Calculated properties

Within rSCAN, a sheet of ZrS2 is found to have an electron affinity of 5.29 eV.
In4NP2As (R3m) was studied in GGA-PBEsol, where its volume equals 23.4 Å³ per atom.
Within PET-OMat-S (machine-learned potential), KNaLi2Se2 (P4mm) is found to have a shear modulus (Hill average) of 13.21 GPa, a Young's modulus (Hill average) of 33.20 GPa, an elastic constant C11 of 53.59 GPa, an elastic constant C12 of 7.73 GPa, an elastic constant C13 of 17.61 GPa and an elastic constant C33 of 23.01 GPa.
TiO2 (P42/nmc) was studied in GGA-PBE (remark: without LO-TO splitting), where its highest zone-center phonon frequency equals 633 cm⁻¹. Measurements on TiO2 (rutile, P42/mnm) find a highest zone-centre phonon of 826 cm⁻¹ (single crystal, B2g mode).
Within rSCAN, InAgSi2O6 (I-42m) is found to have a computed band gap of 0.70 eV.
Within GGA-PBE, Y2InGaO6 (P-6m2) is found to have a formation energy of -2.65 eV per atom.
SnSi3C4 (P-43m) (+1.6% uniaxial strain along [111], other dimensions held) was studied in GGA-PBE, where its computed band gap equals 1.69 eV.
CaMnO3 (I4/mcm) was studied in GGA-PBE (remark: doubtful), where its mean electron effective mass equals 0.37 electron masses.
ZrPtS4 (P2/m) (under biaxial strain of -3% in the (100) plane) was studied in PBE0@PBE, where its computed band gap equals 1.57 eV.
Within GGA-PBE, ordered Cd0.5Hg0.5Te (P-6m2) (at 0.5 gigapascals) is found to have a change in volume of -2.127 %.
Within r²SCAN, KPb2 (Fd-3m) is found to have a density of 7.039 g/cm³, a mean distance to the nearest neighbour of 3.550 Å, a lattice constant a of 9.495 Å and a mean distance from the Pb site to its 6 nearest neighbours of 3.357 Å.
Within GGA-PBE, In2Ga2SeTe3 (Fmm2) (under biaxial strain of +1.2% in the (001) plane) is found to have an energy relative to the unstrained cell of 1.226 meV/atom and a mean in-plane stress, positive in tension of 0.576 GPa.
Fe6PtNi (P4/mmm) (under biaxial strain of -0.75% in the (110) plane) was studied in EAM (force field) (remark: doubtful: it relaxed to a cell whose proportions differ from the given one's by over 8%), where its volume equals 11.5 Å³ per atom.
Within GGA-PBEsol, Pb2CdWO6 (Imm2) is found to have a volume of 14.7 Å³ per atom.
Within GGA-PBE, PtBi2 (P-3m1) (initial space group C2/m) is found to have a density of states within about 0.2 eV of the Fermi level of 0.631 states/eV per atom and an energy relative to the Pa-3 structure of 23.93 meV/atom.
Within SevenNet-0 (machine-learned potential), Sc3NiC4 (Immm) is found to have a volume of 11.2 Å³ per atom.
Within GGA-PBEsol, Ni3Cu4 (C2/m) (+0.5% uniaxial deformation along [010]) is found to have a largest spin moment on one atom of 0.116 μB, an energy relative to the unstrained cell of 0.121 meV/atom and a uniaxial stress, positive in tension of 0.984 GPa.
Cs2SnBr6 (Fm-3m) (at the lattice parameters of Cs2SnI6) was studied in GGA-PBE, where its elastic constant C11 equals 4.06 GPa, its elastic constant C12 equals 0.31 GPa and its elastic constant C44 equals -0.58 GPa.
TaVMoO8 (Cm) (biaxially strained by -2.25% in the (010) plane, cell otherwise fixed) was studied in GGA-PBEsol, where its energy relative to the unstrained cell equals 18.19 meV/atom and its mean in-plane stress, positive in tension equals -9.746 GPa.
Within GGA-PBEsol, NiTa2O6 (P-1) (under biaxial strain of +2% in the (001) plane) (remark: doubtful) is found to have a hole mass (harmonic mean over directions) of 4.169 m_e.
LuIn2GaO6 (R3) was studied in GGA-PBE, where its lowest optical phonon at the zone centre (negative if imaginary) equals 114.2 cm⁻¹.
ordered NaMg0.5Hg0.5 (P63/mmc) was studied in PET-MAD-S 1.6 (machine-learned potential), where its bulk modulus equals 21 GPa.
Ga5AlAs6 (Cm) was studied in GGA-PBEsol, where its mean distance from the As site to its 4 nearest neighbours equals 2.454 Å.
Within GGA-PBE, K5NaSe3 (P-62m) is found to have a hole mass (harmonic mean over directions) of 1.716 m_e.
In3GaAs3Bi (Amm2) was studied in PW91, where its formation energy equals -0.14 eV per atom.
Pb2CdSe3 (P-3m1) was studied in r²SCAN, where its shear modulus (Hill average) equals 23.46 GPa, its Young's modulus (Hill average) equals 62.10 GPa, its elastic constant C11 equals 86.59 GPa, its elastic constant C12 equals 44.65 GPa and its elastic constant C13 equals 44.97 GPa.
A sheet of W2MoS6 was studied in HSE06, where its electron affinity equals 3.76 eV.
ScBi2BO6 (R3) was studied in GGA-PBE, where its density equals 6.568 g/cm³, its mean distance to the nearest neighbour equals 1.821 Å, its lattice constant a equals 5.401 Å, its lattice constant c equals 17.11 Å and its mean distance from the B site to its 6 nearest neighbours equals 2.265 Å.
H (Cmmm) (sheared by +0.75% between the [010] and [100] axes) was studied in LDA, where its computed band gap equals 7.71 eV. In the lab, unstrained H2 (solid, P63/mmc) shows a band gap of 15.0 eV (solid molecular hydrogen).
Pt3Sb2Se2 (I213) was studied in GGA-PBE, where its volume equals 21.7 Å³ per atom.
Within LDA, Hf3VS8 (P-3m1) (under biaxial strain of -2% in the (0001) plane) is found to have a net magnetic moment of 0.08 μB per atom.
Co2Cr3MnC4 (Cmcm) was studied in GGA-PBE, where its volume equals 8.8 Å³ per atom.